Simulation summary

Q: What does ωB97M-V//ωB97X-D3(BJ) give for the gas-phase reaction SeO(OH)⁻ → Se(OH)⁻ + O (remark: not checked against measurements)?
A: The ΔE_diss(0 K) is 3.75 eV.

Task: estimate the HSE06 on r2SCAN geometries result for a Zn atom (neighbours O at 1.98, 2.07 and 2.14 Å; H at 1.86 Å; nearest metal Ga at 2.50 Å; 1.41 Å from the defect) at an O vacancy holding one H (charge -1; as H on metal; the missing O was bonded to 1 In, 1 Ga and 2 Zn; nearest metals Zn at 1.4 Å, Ga at 1.6 Å, Zn at 2.3 Å, In at 2.4 Å and Ga at 3.4 Å) in non-crystalline In–Ga–Zn oxide with [In]:[Ga]:[Zn] = 1:3:2 (remark: such values missed their lab check; a learned potential made the glass; it may ionize in a larger cell; metals trap two of the electrons, and in HSE06 such forms are almost never as stable as charge +1; the sign means little, as η is near 1).
Answer: ⁶⁷Zn quadrupole coupling C_Q (eQV_zz/h) 11.5 MHz and EFG asymmetry parameter η 1

Q: What does r2SCAN+rVV10 give for the reaction Si3H8(g) → Si2H5* + SiH3* (dissociative adsorption) at the two atoms of one dimer (bare Ge and bare Ge) on otherwise hydrogen-terminated Ge(001) 2x1 surface (2.56 nm² surface cell) (remark: not checked against measurements)?
A: The E_ads before reaction (negative = bound) is -0.52 eV and the E(product, best site found) − E(separated reactants) is -2.23 eV.

Q: What does r2SCAN+SOC give for CdLi2Ge (space group Fm-3m, cubic) (at the r2SCAN equilibrium geometry) (remark: the lattice has imaginary phonons at 295 K in one or more functionals)?
A: The average Fermi velocity is 10.0 ×10⁵ m/s.